We ran DFT-PBEsol on HfSnO₄ (Cmmm) and found that its ΔE relative to R3̄m is -123.8 meV/atom. When a sheet of NbSSe is calculated with DFT-PBEsol, the average DOS within approximately ±0.2 eV of the Fermi level is 0.890 states/eV per atom and the average in-plane Young's modulus Y2D is 89.80 N/m.